Calculated properties

Hf–O bond cleavage of the Hf(OH)3–OY(OH)2(H2O) cluster (a doped/mixed HfO2 model) by H2O2 in water, O–O bond retained, 3 further explicit waters, etchant at 1 mol/L, a path on which the metal first binds the new group by LC-ωPBE-D3(BJ)/SMD//B3LYP-D4 (remark: this method missed its lab check; includes the metal's uptake of water; the metal may hold too few waters; forms with a further bridge, which can be much lower, were left out) -> reactant-complex free energy at 25 °C, referenced to the free reactants -104.6 kJ mol⁻¹, relative Gibbs energy of TS1 (Hf-O bond forming and H transfer, 25 °C, separated reactants taken as zero) -87.1 kJ mol⁻¹, relative Gibbs energy of intermediate 1 (bond intact, new group other than H2O on the metal center, 25 °C, separated reactants = 0) -124.3 kJ mol⁻¹, Gibbs energy ΔG at 25 °C of transition state 2 (2 hydrogen transfers) referenced to infinitely separated reactants -111.3 kJ mol⁻¹, free energy of intermediate 2, with the bond unbroken and a new non-aqua ligand on the metal centre, relative to the isolated reactants at 25 °C -131.5 kJ mol⁻¹, ΔG‡ for Hf-O bond cleavage via TS3 measured from the separated reactants at 25 °C -70.4 kJ mol⁻¹
SiH2Br2 adsorbed on Si-terminated ZrSi2(021) (axes c < a < b) by RPBE//rev-vdW-DF2 (remark: the same calculation in rev-vdW-DF2 missed its lab check) -> energy of adsorption (negative = exothermic) 0.20 eV, formation energy referenced to gas-phase HBr, SiH4 and H2 -1.18 eV
Pd2Si (P-62m), Fe2P-type structure, in tension along [0001], other stresses relaxed by r2SCAN -> d(Pd–Si) of the most stretched bond at tensile strain ε = 0% 2.450 Å, d(Pd–Si) of the most stretched bond at tensile strain ε = 1% 2.456 Å, d(Pd–Si) of the most stretched bond at tensile strain ε = 2.5% 2.465 Å, d(Pd–Si) of the most stretched bond at tensile strain ε = 5% 2.482 Å, d(Pd–Si) of the most stretched bond at tensile strain ε = 7.5% 2.503 Å, d(Pd–Si) of the most stretched bond at tensile strain ε = 10% 2.527 Å
MgZn3Se4 (P-43m, cubic), interstitial ruthenium atom (Ru_i), an ordered alloy by r²SCAN with HSE06 band edges (remark: a lower state may be missing; less sure for a partly filled d or f shell; the host's gap may be too narrow) -> ε(+2/+1) − E_v 1.08 eV, E_c − ε(+2/+1) 1.56 eV, ε(+1/0) − E_v 1.68 eV, E_c − ε(+1/0) 0.96 eV
In atom inserted into amorphous Ni60Nb40, relaxed from the largest voids, mean over sites by PBEsol on r²SCAN geometries (remark: not checked against measurements; a learned potential made the glass) -> solution energy with respect to elemental bulk In 1.12 eV, transition-state solution energy for the easiest hop, relative to bulk indium 2.60 eV
short-circuited TiN(111)/Hf0.5Zr0.5O2(001)/TiN(111) capacitor with a polar Pca2_1 film and Ti-terminated electrodes, 8 cation planes thick, ordered alloy, rock-salt TiN strained to fit the film, abrupt single-domain model, polarization counted from cubic fluorite, with W in place of the metal of the electrode's first plane at its top interface, polarized toward the top interface by r²SCAN+rVV10 (remark: not checked against measurements) -> out-of-plane zero-field polarization of the structure at the film center, relative to cubic fluorite 59.9 μC/cm2, electric displacement D at the film center 61.6 μC/cm2, mid-film strain along the film normal, referenced to bulk with identical in-plane lattice constants -0.2 %, mean out-of-plane polar cation–anion off-centring in the bulk material 0.29 Å
monoclinic HfO2 (P21/c, monoclinic), barium-tin pair (Ba_Hf–Sn_Hf), charge -1, spin 1/2, about C1 symmetry, nucleus: Sn with 6 O at 1.99 to 2.15 Å, part of the defect, 2.91 Å from the atom with the most spin by PBEsol on HSE06 geometries (remark: the isotropic part lacks core polarization) -> Fermi contact term of the ¹¹⁹Sn hyperfine interaction 104 MHz, A_dip(¹¹⁹Sn) (A∥ = A_iso + 2A_dip) 3.43 MHz
reaction H2* → 2 H* on Si-terminated PtSi(011) (axes b < a < c) precovered with 11.4 F per nm², 1.58 nm² cell by rev-vdW-DF2 (remark: this method missed its lab check on clean surfaces' barriers; the layer has a lower arrangement that the search missed; the surface itself rearranges; counts from the reactant's rearranged layer; the search may have missed a lower arrangement of the layer; may include a further rebuilding of the surface; the layer is metastable; the clean surface was searched harder than the layer) -> transition-state energy relative to that on the clean surface, both referenced to the gas phase 0.96 eV
WC (P-6m2, hexagonal), iron substituting for tungsten (Fe_W) by optB86b-vdW on r²SCAN geometries (remark: not checked against measurements) -> Fe impurity formation energy, referenced to bulk Fe and bulk W 1.95 eV
Ti diffusion along the Σ7 (321)[-111] symmetric tilt grain boundary in fcc Al by r2SCAN (remark: this method missed its lab check; metastable, as the host can rebuild around the defect) -> activation energy for diffusion along [-111] (including any defect formation energy) 1.55 eV, activation energy for diffusion along [1-45] (including any defect formation energy) 1.55 eV, activation energy difference relative to bulk diffusion, along the easiest direction -0.77 eV, activation energy of the triple product sδD_gb minus that of bulk diffusion (easiest direction) -0.81 eV
θ-Al2O3 (C2/m, monoclinic), hafnium-vacancy pair (Hf_Al–V_Al), charge -1, spin 1/2, on the Al site with 4 O at a mean 1.77 Å and the Al site with 6 O at a mean 1.93 Å, about Cs symmetry, nucleus: Al with 6 O at 1.80 to 2.08 Å, part of the defect, 6.32 Å from the atom with the most spin by PBEsol on HSE06 geometries (remark: the isotropic part lacks core polarization) -> isotropic hyperfine parameter a for ²⁷Al -1.19 MHz, ²⁷Al anisotropic hyperfine constant b (A∥ = a + 2b) 0.07 MHz
hydroxylated (101) surface of α-cristobalite SiO2, 4.9 OH nm⁻², all single silanols, reaction O-SbCl2* + H2O + H2O → O-SbCl(OH)* + HCl + H2O (co-reactant's ligand exchange; following O-H* + SbCl3 → O-SbCl2* + HCl; the grafted Sb is bonded to one O of the surface), 1.63 nm² cell by r²SCAN+rVV10 -> zero-point correction to the co-adsorption energy of both molecules before reaction 0.22 eV, zero-point energy correction to the reaction energy from the separated reactants to the separated products -0.06 eV
AlN, gallium-lithium pair (Ga_Al–Li_Al), charge 0, spin 1, about Cs symmetry, nucleus: Al with 4 N at 1.87 to 1.91 Å, 4.62 Å from the atom with the most spin, mean of 2 alike by r²SCAN on HSE06 geometries (remark: the isotropic part lacks core polarization) -> isotropic hyperfine parameter a for ²⁷Al -12.7 MHz, ²⁷Al anisotropic hyperfine constant b (A∥ = a + 2b) 0.43 MHz
diamond (C), substitutional gallium (Ga_C), charge 0, spin 1/2, about C3v symmetry, nucleus: Ga with 4 C at 1.78 to 1.86 Å, part of the defect, 1.86 Å from the atom with the most spin by PBEsol on HSE06 geometries (remark: the isotropic part lacks core polarization) -> Fermi contact term for ⁶⁹Ga -40.7 MHz, b(⁶⁹Ga) (axial hf term, A∥ = a + 2b) 61.0 MHz
amorphous InGaZnO4 with 6.9 OH per nm², surface O atom (bonded to H and In, and to Hf of the adsorbate; 0.2 Å above the adsorbate-free surface's top heavy atom) beside the adsorbed product of the step O-HfCl3* + H2O → O-HfCl2(OH)* + HCl (earlier: HfCl4 binds at O-H and loses Cl as HCl), coverage 0.86 per nm² by r²SCAN on r²SCAN+rVV10 geometries (remark: one small patch, and a learned potential made the glass; the surface is metastable, as it has a lower form; the product may have lower forms) -> initial-state Bader charge of O (no core hole) -1.32 e, Bader charge of O with the core hole (hole charge included) -0.83 e
HfZrO4 (Pc), Sr on Hf's site next to Ti on Hf's site, polar orthorhombic phase, Hf and Zr in alternate (001) planes, charge -1, spin 1/2, about C1 symmetry, nucleus: Hf with 7 O at 2.04 to 2.27 Å, 3.14 Å from the atom with the most spin by HSE06 (remark: this charge is never the stable one; the isotropic part lacks core polarization) -> ¹⁷⁷Hf principal hyperfine coupling constant (smallest in magnitude) -5.32 MHz, ¹⁷⁷Hf principal hyperfine coupling constant (middle by magnitude) -5.40 MHz, ¹⁷⁷Hf principal hyperfine coupling constant (largest in magnitude) -6.07 MHz
substitutional F at the O site in a-InGaZnO with In:Ga:Zn = 1:2:1, at an O site originally bonded to Ga at 1.88 Å, Ga at 1.93 Å, Ga at 1.98 Å by HSE06 (remark: a learned potential made the glass; not checked against measurements; one site in one model) -> Fermi level, counted upwards from the conduction band minimum, at which the ion takes two electrons and parts into a neutral O vacancy and a distant ion (charge +1) 0.86 eV
Rh(acac)(COD) + SiCl4 → Rh(COD)Cl + SiCl3OC(CH3)(CHC(CH3)(O)) (gas phase), acac: acetylacetonate, cod: 1,5-cyclooctadiene by r²SCAN-D4//ωB97X-D3(BJ) (remark: not checked against measurements) -> 298 K enthalpy of the transition structure for elementary step 2 of 2 on the singlet PES relative to infinitely separated reactants 28.2 kJ mol⁻¹
Ga-Zn-O in the amorphous phase (Ga:Zn at. ratio 5:1), Ga atom (bonded to 5 O; to 6 O without the defect; 3.43 Å from the defect) at interstitial H (charge +1; as a hydroxyl; nearest metals Ga at 2.3 Å, Ga at 2.4 Å, Ga at 2.7 Å, Ga at 2.9 Å and Ga at 3.0 Å) by HSE06 on r²SCAN geometries (remark: such values missed their lab check; a learned potential made the glass) -> nuclear quadrupole coupling constant C_Q of ⁷¹Ga 17.8 MHz
monoclinic ZrO2, aluminum-yttrium pair (Al_Zr–Y_Zr), charge -1, spin 1/2, about C1 symmetry, nucleus: Zr with 7 O at 2.08 to 2.22 Å, 3.2 Å from the atom with the most spin by DD-PBE0 on HSE06 geometries (remark: this charge is never the stable one) -> quadrupole interaction constant eQV_zz/h for zirconium-91 -22.3 MHz, Voronoi spin population of the atom -0.005 electrons
the aqueous cleavage of the Si-H bond of Si-H on the dimer of a nine-atom cage cut from Si(100) and capped with H (a cluster model of silicon) by HF with H3O⁺, 3 further explicit waters, etchant at 1 mol/L, its parts already together, direct path with no adduct by ωB97M-V/SMD//B3LYP-D4 (remark: this method missed its lab check) -> E_elec(RC) rel. to isolated reactants -23.5 kJ mol⁻¹, electronic energy of the transition state relative to the separated reactants (Si-F forms, Si-H breaks and H transfer) 81.6 kJ/mol
Ru54Si36O10 in amorphous form, melt-quenched by r²SCAN on PBEsol geometries (remark: its elements have begun to separate, so it may depend on the cell's size; a learned potential made the glass) -> electronic density of states at the Fermi energy 0.54 states/(eV atom)
bare rutile SnO2(110), ordered monolayer of the phosphonic acid C2H7O3P (R-PO(OH)2 → RPO3H* + H*, R = ethyl, H* on a surface anion), 3.11 molecules per nm², 2 per cell by rev-vdW-DF2 (remark: this kind of calculation missed its lab check; sensitive to the slab's thickness; a proton has passed between the heads, so the equation gives their average form) -> monolayer thickness (top atom of the uncoated surface to top atom of the molecules, excluding H) 3.1 Å
a 4-atom Fe cluster on Ti(0001), lowest heaped or upright form by PBEsol (remark: includes a change of the slab's own moment; the program warned about an electronic state; the slab's magnetism may be an artefact; its magnetic state differs between methods) -> shortest Fe-Fe distance in the cluster 2.25 Å, shortest distance to a surface Ti atom 2.24 Å, net Hirshfeld spin moment of the cluster 6.7 Bohr magnetons, adhesion energy of the cluster to the support, without cluster relaxation energy (positive = attractive) 9.96 eV
Cu_Hf in a-Hf41Si11N48, mean over sites by RPBE on r²SCAN geometries (remark: not checked against measurements; a learned potential made the glass; some hops differ from the host atom's; only 2 sites gave a value; sites were chosen for an easy hop of the host's atom) -> binding energy with an adjacent hafnium vacancy, positive when binding is favorable -0.33 eV, vacancy-hop activation energy relative to Hf self-diffusion (migration barrier difference minus binding energy) -0.87 eV
excess hydrogen atom in a-Ta50C25N25, in one cell, at the most stable site, with nearby atoms Ta 1.95, Ta 1.96, C 2.51 Å away, without zero-point energy by PBEsol on rescaled r²SCAN geometries (remark: not checked against measurements; a learned potential made the glass) -> dissolution energy per atom from gaseous H2 at the most stable site -0.44 eV
5-layer WSe2 stack with AbA CaC AbA BcB CaC stacking, sites lettered from the bottom, anions in capitals by rev-vdW-DF2 (remark: not checked against measurements; sensitive to the choice of valence shells) -> E_b per interface 22.47 meV/Å²
Ni2Si (Pnma, orthorhombic), P bound to the Ni vacancy, the lowest of the inequivalent Ni sites, P next to 8 Ni, one Si atom moved from its own site to a site of Ni by PBEsol on rescaled r²SCAN geometries (remark: not checked against measurements; the lowest interstitial has a host atom off its site, which may take a high barrier to reach; in the undisturbed crystal it would dissolve less, bind to vacancies more strongly and perhaps move faster; includes the vacancy's move to another kind of site) -> E_b of interstitial P to the vacancy (no ZPE, E_b > 0 for attraction) 2.55 eV, P–vacancy binding energy (relative to interstitial P, positive for attraction, with r2SCAN ZPE correction) 2.56 eV
clean SrO-terminated (001) surface of tetragonal SrTiO3, etch step CCl4(g) → CCl3 (on 1 Sr) + Cl (on 2 Sr), where the CCl3 is held only through its Cl, with no bond from its C to the surface (CCl4 breaking its C-Cl bond), 1.21 nm² cell by r²SCAN+rVV10 (remark: not checked against measurements; a structure isn't fully relaxed; the path was followed in a higher electronic state) -> activation barrier relative to the adsorbed state 1.12 eV, transition-state energy relative to the separated reactants 0.38 eV, reverse barrier 0.10 eV, E_a,overall (largest rise from any state to a later one) 1.12 eV
bulk solid Lu(iPr-guan)3, molecular crystal, space group P-1, 2 formula units per primitive cell, hypothetical packing copied from the Er analogue by r²SCAN-D4//rev-vdW-DF2 (remark: the same calculation in rev-vdW-DF2 missed its lab check on differences between like compounds; melting and decomposition are ignored; this method overstates metal-organics' vapor pressures, on average over tenfold) -> vapour pressure at 25 °C expressed as log₁₀(p/Pa) -4.2, vapour pressure at 150 °C expressed as log₁₀(p/Pa) 2.4, vapour pressure at 200 °C expressed as log₁₀(p/Pa) 4.1, vapour pressure at 250 °C expressed as log₁₀(p/Pa) 5.4, solid–vapour equilibrium temperature at 1 Torr 415 K
β-Si3N4(0001) with OH and NH coverages of 6.0 and 6.0 nm⁻², band of the O-H stretch of hydrogen-bonded OH bonded to Si (the lower in wavenumber of 2 such; one mode per cell) at the reacting site after the step O-H* + Hf(NMe2)4 → O-Hf(NMe2)3* + HNMe2, 1.5 nm² cell by r²SCAN+rVV10 (remark: the product may have lower forms) -> average bond length for the stretching mode 0.978 Å, bond-parallel Cartesian force constant k_∥ between the two bonded atoms 40.9 eV/Å², H···N hydrogen-bond length 1.91 Å
N-for-O substitution in amorphous Ga-Zn oxide with 1 Ga to every 1 Zn, at an O site originally bonded to Ga at 1.85 Å, Ga at 1.86 Å, Ga at 1.87 Å by r2SCAN (remark: a learned potential made the glass; not checked against measurements, and a related check on crystals missed; the RPA puts such levels lower in energy; one site in one model) -> E_c − ε(+1/−1) 1.12 eV